Computed values

Nb8V (space group I4/mmm, no. 139) was studied in DFT-r2SCAN, where its lattice constant a equals 9.821 Å, its cell length c equals 3.269 Å, its density equals 8.363 g cm⁻³ and its mean nearest-neighbour distance equals 2.795 Å. Within DFT-PBEsol, ScInN2 (space group R3m, no. 160) is found to have an electron effective mass of 0.20 m_0. Y4S3O4 (space group Amm2, no. 38) was studied in DFT-r2SCAN, where its V/N equals 16.9 Å3/atom. Within DFT-r2SCAN, Sr2Au4ZnAgAl4 (space group C2/m, no. 12) is found to have a wavenumber of the lowest-lying optical phonon at the Brillouin zone centre (negative if imaginary) of 46.30 cm^-1.